Simulation summary

crystal, space group, case, method, remark, work function [eV]
(110) Ti3WCo2 surface, #123, 8.6 Å film, r²SCAN+rVV10, -, 4.5
Ca2Mg3Ir, P63/mmc, "(10-10) surface, 10.2 Å film", PBEsol, -, 3.0
(100) Ti5IrGa2 surface, #139, 11.3 Å film, LDA, -, 4.4
(001) Ti6CrGa5 surface, #71, 6.0 Å film, LDA, -, 4.1
VRh2, -, "(100) film, about 10 Å thick", PBEsol, -, 4.5
(110) Sr4RhAg2 surface, #12, 8.8 Å film, HSE06, -, 2.4
(100) La2Cr2CSi2 surface, #139, 7.9 Å film, PBEsol, -, 3.0
(10-10) CaCu2Ge surface, #194, 7.1 Å film, r2SCAN, doubtful, 3.4
(110) TaRhCuGa surface, #216, 4.3 Å film, r2SCAN, -, 4.4
Ta5Nb2Ni6, -, "slab cut parallel to the (10-11) plane, about 8 Å thick (on the ordered crystal's own axes)", LDA, -, 4.6
LaZrTe3, C2/m, "(110) surface, 7.8 Å film", LDA, -, 4.8
(001) HfB surface, #63, 11.2 Å film, PBEsol, -, 3.4
Y6CSe3S2, C2/m, "(100) surface, 9.5 Å film", LDA, -, 2.8
(010) YB2C surface, #55, 13.6 Å film, r2SCAN, -, 3.2
(110) MgScRhPt surface, #216, 6.7 Å film, r²SCAN+SOC, -, 4.2
SrY4Rh5, P4/mmm, "(110) surface, 9.6 Å film", r²SCAN+SOC, -, 3.4
ScZr2Fe, -, "slab cut parallel to the (001) plane, about 8 Å thick (on the ordered crystal's own axes)", HSE06, -, 3.6
V8Cr, I4/mmm, "(100) surface, 17.7 Å film", PBEsol, -, 3.9
Ti2ZrMoTe8, #10, "isolated sheet, 2 layers", HSE06, not the ground state, 5.1
(110) LaYAg2 surface, #123, 7.7 Å film, SCAN+rVV10, -, 3.2
(11-20) TiNb3C2P2 surface, #156, 4.9 Å film, r2SCAN, -, 4.2
(11-20) Sc4Pd2NiZn surface, #166, 9.2 Å film, optPBE-vdW, -, 3.6
Y2ScZn, P4mm, "(110) surface, 12.1 Å film", PBEsol, -, 3.2
(11-20) Au2AgCuIn surface, #160, 5.9 Å film, HSE06, -, 4.4